Calculated properties

Ag2Sc6CO in Fm-3m by r2SCAN => unscreened plasma frequency 2.18 eV, vF,rms 2.21 ×10⁵ m/s, ρλ 24.5 ×10⁻¹⁶ Ω m², degree of transport spin polarisation -36 %
GaAu3Ba2Sb4 in P-4m2 by r2SCAN+rVV10 => unscreened plasma frequency 4.67 eV, vF,rms 9.33 ×10⁵ m/s, ρλ 22.1 ×10⁻¹⁶ Ω m², minimum plasma energy ħω_p 1.43 eV, max. plasma freq. 5.63 eV, resistivity scaling figure of merit ρλ for the best axis 15.5 ×10⁻¹⁶ Ω m²
ZnNiTiMg in F-43m by r2SCAN => unscreened plasma frequency 3.30 eV, vF,rms 3.18 ×10⁵ m/s, ρλ 16.0 ×10⁻¹⁶ Ω m²
SnPdRu2Sc4 in R-3m by r2SCAN => unscreened plasma frequency 3.86 eV, vF,rms 4.43 ×10⁵ m/s, ρλ 16.0 ×10⁻¹⁶ Ω m², minimum plasma energy ħω_p 3.72 eV, max. plasma freq. 3.93 eV, resistivity scaling figure of merit ρλ for the best axis 15.6 ×10⁻¹⁶ Ω m²